Simulation summary

With r2SCAN-L, we obtain for SnPb₃Se₄ (C2/m) (remark: doubtful: it includes the strain energy of another functional's geometry) an energy of formation of -0.44 eV/atom.
Calculations on the (100) facet of ThTlTe₂Br (P2₁/m) (slab thickness = 9.1 Å) with r²SCAN yield a mean distance to the nearest neighbour of 3.005 Å, a distance between the film's outermost nuclei of 8.799 Å and a shortest distance between two atoms of 2.717 Å.
With r²SCAN, we obtain for a neutral Pd vacancy in Hf4PdCu (P4/mmm) (54-atom cell) a density of states within about 0.4 eV of the Fermi level of 0.639 states/eV per atom.
With v2-sregTM, we obtain for Ba₈Pd₃P (R3̄m) a density of states within about 0.4 eV of the Fermi level of 0.833 states/eV per atom.
Calculations on a Sc_Ru⁰ center in ScNbRuRh (F4̄3m) (32-atom cell, chemical potentials of the pure elements) with HSE (remark: doubtful: it includes the strain energy of another functional's geometry) yield a defect formation energy of 2.21 eV.
With GGA-PBEsol, we obtain for the (100) facet of La₂Pd₄P₃ (I4̄m2) (slab thickness = 4.2 Å) a surface energy of 1.45 J/m2.
With TM, we obtain for HfS₃ (P2₁/m) a calculated widest gap near the Fermi level of 1.167 eV and a calculated gap between filled and empty levels of 1.167 eV. In experiments on it, the optical gap is 2.8 eV (ZrSe3 type, optical absorption).
With HSE, we obtain for a Sr_Ba center in cubic double perovskite Ba₂UZnO₆ (site fraction 1/8) a substitution energy of 0.30 eV.